copper iron gallium sulfide (Cu2FeGaS4) (space group I-4, tetragonal) was studied in r2SCAN+rVV10, where its density equals 4.34 g/cm³, its energy above competing phases equals 20 meV/atom and its cohesive energy equals 4.17 eV/atom.
Within r2SCAN, intermetallic La2NiCuSn2 (space group P-6m2, hexagonal) is found to have a volume of 25 Å³/atom.
β-ZrSi (space group Cmcm) was studied in BEEF-vdW, where its density equals 5.61 g/cm³ and its states at Fermi level equals 0.25 per eV per atom. In the lab, ZrSi (B27 orthorhombic, Pnma) shows a density of 5.56 g/cm³.
GeSiO4 (space group P-421m) was studied in r2SCAN, where its net moment equals 0.0 μB/atom.
Within r2SCAN+rVV10, LuIrGe (space group Pnma) is found to have a net moment of 0.0 μB/atom.
Within r2SCAN, MgCd2TeO6 (space group P21/c, monoclinic) is found to have a volume of 11 Å³/atom.
Ga2GeO5 (space group C2/m, monoclinic) was studied in HSE06, where its calculated least direct gap equals 3.82 eV.
Within PBE, cesium zinc antimonide (Cs2ZnSb4) (space group I-42d, tetragonal) is found to have an energy of formation of -0.3 eV/atom.
NaY3SiS7 (space group P63, hexagonal) was studied in r2SCAN, where its energy of formation equals -1.9 eV/atom.
Within PBEsol, barium copper rhodium nitride (Ba2CuRhN2) (space group Pmmm, orthorhombic) is found to have a volume of 19 Å³/atom.
intermetallic LaAu2Al2 (space group P4/nmm, tetragonal) was studied in phonons alone in PBEsol, at 300 K, where its mean free path of electrons at 300 K equals 4.7 nm.
Within HSE06, barium mercury tungsten oxide (Ba2HgWO6) (space group I4/m, tetragonal) is found to have a calculated least direct gap of 3.78 eV, a calculated band gap with spin-orbit coupling of 3.29 eV, a density of 8.38 g/cm³ and an energy above competing phases of 79 meV/atom.